1. tetragonal Sr2Ga3Al4Si in P-4m2: r2SCAN strontium electric field gradient (V_zz) 1.45 ×10²¹ V/m², EFG asymmetry parameter η at the Sr site 0.47, magnitude of the Sr quadrupole coupling constant 10.7 MHz, highest-frequency Sr NQR line 1.75 MHz, silicon electric field gradient (V_zz) -3.59 ×10²¹ V/m², EFG asymmetry parameter η at the Si site 0.00
2. monoclinic Na3Mn2PuS6 in C2/m: r2SCAN manganese electric field gradient (V_zz) 0.46 ×10²¹ V/m², EFG asymmetry parameter η at the Mn site 0.18, magnitude of the Mn quadrupole coupling constant 3.65 MHz, highest-frequency Mn NQR line 1.09 MHz
3. Ba2Zn3Al in Fmmm: r2SCAN aluminum electric field gradient (V_zz) 0.33 ×10²¹ V/m², EFG asymmetry parameter η at the Al site 0.19, magnitude of the Al quadrupole coupling constant 1.15 MHz, highest-frequency Al NQR line 0.344 MHz
4. orthorhombic Cs2MgHF3 in Immm: r2SCAN cesium electric field gradient (V_zz) 2.94 ×10²¹ V/m², EFG asymmetry parameter η at the Cs site 0.59, magnitude of the Cs quadrupole coupling constant 0.244 MHz, highest-frequency Cs NQR line 0.050 MHz, magnesium electric field gradient (V_zz) -1.88 ×10²¹ V/m², EFG asymmetry parameter η at the Mg site 0.31
5. SrYPt2 in Pmn21: r2SCAN strontium electric field gradient (V_zz) -4.27 ×10²¹ V/m², EFG asymmetry parameter η at the Sr site 0.34, magnitude of the Sr quadrupole coupling constant 31.5 MHz, highest-frequency Sr NQR line 5.20 MHz, yttrium electric field gradient (V_zz) 4.48 ×10²¹ V/m², EFG asymmetry parameter η at the Y site 0.50
6. tetragonal MgAu6 in P4/mmm: r2SCAN magnesium electric field gradient (V_zz) -0.20 ×10²¹ V/m², EFG asymmetry parameter η at the Mg site 0.00, magnitude of the Mg quadrupole coupling constant 0.956 MHz, highest-frequency Mg NQR line 0.287 MHz
7. tetragonal Ce2PbH2 in I4/mmm: r2SCAN lead electric field gradient (V_zz) 16.0 ×10²¹ V/m², EFG asymmetry parameter η at the Pb site 0.00, hydrogen electric field gradient (V_zz) -0.16 ×10²¹ V/m², EFG asymmetry parameter η at the H site 0.00, magnitude of the H quadrupole coupling constant 0.011 MHz, highest-frequency H NQR line 0.008 MHz
8. BiCuW2O8 in P-1: r2SCAN bismuth electric field gradient (V_zz) 21.3 ×10²¹ V/m², EFG asymmetry parameter η at the Bi site 0.48, magnitude of the Bi quadrupole coupling constant 217 MHz, highest-frequency Bi NQR line 35.5 MHz, copper electric field gradient (V_zz) -8.12 ×10²¹ V/m², EFG asymmetry parameter η at the Cu site 0.47
9. tetragonal Y2Ni4Ge3Sb in P-4m2: r2SCAN yttrium electric field gradient (V_zz) 2.85 ×10²¹ V/m², EFG asymmetry parameter η at the Y site 0.22, antimony electric field gradient (V_zz) -16.7 ×10²¹ V/m², EFG asymmetry parameter η at the Sb site 0.00, magnitude of the Sb quadrupole coupling constant 220 MHz, highest-frequency Sb NQR line 65.9 MHz
10. BaPtAs2 in Cm: r2SCAN+rVV10 barium electric field gradient (V_zz) 13.5 ×10²¹ V/m², EFG asymmetry parameter η at the Ba site 0.44, magnitude of the Ba quadrupole coupling constant 77.1 MHz, highest-frequency Ba NQR line 39.8 MHz
11. monoclinic Ca2FeRhO6 in P21/c: r2SCAN+U calcium electric field gradient (V_zz) -2.55 ×10²¹ V/m², EFG asymmetry parameter η at the Ca site 0.07, magnitude of the Ca quadrupole coupling constant 2.52 MHz, highest-frequency Ca NQR line 0.540 MHz, iron electric field gradient (V_zz) 3.09 ×10²¹ V/m², EFG asymmetry parameter η at the Fe site 0.39
12. monoclinic MgNbF6 in C2/m: r2SCAN magnesium electric field gradient (V_zz) -0.34 ×10²¹ V/m², EFG asymmetry parameter η at the Mg site 0.17, magnitude of the Mg quadrupole coupling constant 1.63 MHz, highest-frequency Mg NQR line 0.485 MHz, niobium electric field gradient (V_zz) -12.5 ×10²¹ V/m², EFG asymmetry parameter η at the Nb site 0.82
13. orthorhombic Ca2NiC4 in Ibam: r2SCAN calcium electric field gradient (V_zz) -1.62 ×10²¹ V/m², EFG asymmetry parameter η at the Ca site 0.82, magnitude of the Ca quadrupole coupling constant 1.60 MHz, highest-frequency Ca NQR line 0.318 MHz, nickel electric field gradient (V_zz) 0.72 ×10²¹ V/m², EFG asymmetry parameter η at the Ni site 0.98
14. Fr2AgAmI6 in Fm-3m: r2SCAN+rVV10 francium electric field gradient (V_zz) 0.00 ×10²¹ V/m², silver electric field gradient (V_zz) 0.00 ×10²¹ V/m², americium electric field gradient (V_zz) 0.00 ×10²¹ V/m², iodine electric field gradient (V_zz) 22.8 ×10²¹ V/m², EFG asymmetry parameter η at the I site 0.00, magnitude of the I quadrupole coupling constant 379 MHz
15. orthorhombic Y6CoRh5 in Cmmm: r2SCAN cobalt electric field gradient (V_zz) -0.75 ×10²¹ V/m², EFG asymmetry parameter η at the Co site 0.03, magnitude of the Co quadrupole coupling constant 7.58 MHz, highest-frequency Co NQR line 1.62 MHz
16. C12H16Cd5Cl2N28O2 in P-1: r2SCAN+rVV10 oxygen electric field gradient (V_zz) -19.1 ×10²¹ V/m², EFG asymmetry parameter η at the O site 0.82, magnitude of the O quadrupole coupling constant 11.8 MHz, highest-frequency O NQR line 3.22 MHz, chlorine electric field gradient (V_zz) -7.42 ×10²¹ V/m², EFG asymmetry parameter η at the Cl site 0.24